r²SCAN+rVV10 predicts that a top Zr atom (originally bonded to already come out onto the surface, 6.4 Å from its site, and has 6 F) carrying 1 HCOO (the surface has 1 F fewer) on fluorinated (-111) facet of m-ZrO2 carrying 18.0 F per square nanometre (on a reconstructed surface, cell area 1.33 nm²) (remark: includes a rearrangement of the surface; the surface has many rebuilt forms, and lower ones may exist; the surface is metastable, as it has a lower form) has a Bader charge of the Zr atom of 2.82 e, a total Bader charge on the ligands of -0.65 e, an outward relaxation of the Zr atom of -1.49 Å, a shortest bond length between the Zr atom and the surface of 2.07 Å and a number of bonds still linking the Zr atom to the surface of 4.
r²SCAN+rVV10 predicts that a top Zr atom (originally bonded to 6 F) carrying 2 CF3COO (the surface has 2 F fewer) on β-ZrF4(100) (1.54 nm² cell) has a Bader charge of the Zr atom of 2.89 e, a total Bader charge on the ligands of -1.35 e, an outward relaxation of the Zr atom of 0.09 Å, a shortest bond length between the Zr atom and the surface of 2.09 Å and a number of bonds still linking the Zr atom to the surface of 5.
r²SCAN+rVV10 gives a top Zr atom (originally bonded to 6 F) carrying 1 NMe2 (the surface has 1 F fewer) on ZrF4 (β polymorph), (-111) surface (1.80 nm^2 surface supercell) a Bader charge of the Zr atom of 2.73 e, a total Bader charge on the ligands of -0.38 e, an outward relaxation of the Zr atom of 0.00 Å, a shortest bond length between the Zr atom and the surface of 2.04 Å and a number of bonds still linking the Zr atom to the surface of 5.